Computed values

Pd2Co3Ni2 (space group R3m, rhombohedral) / GGA-PBEsol / net spin moment: 1.04 μB per atom
MnFeHfGa2 (space group I-4m2, tetragonal), at the lattice parameters of MnFeHfSi2 / HSE (remark: doubtful: it relaxed to a cell whose proportions differ from the given one's by over 8%) / DOS near E_F (about ±0.2 eV): 0.445 states/eV per atom / spin polarization P close to the Fermi level: -7.48 % / largest local spin magnetic moment μ_spin: 3.789 Bohr magnetons
Mg2Ga2Te2Se3 (space group P-3m1, trigonal) / SevenNet-l3i5+D3(BJ) (machine-learned potential) (remark: without LO-TO splitting) / highest-frequency Γ mode without LO–TO splitting: 265 cm^-1
CuCN (space group P6mm) / HSE06+BSE / median optical transition energy: 3.908 eV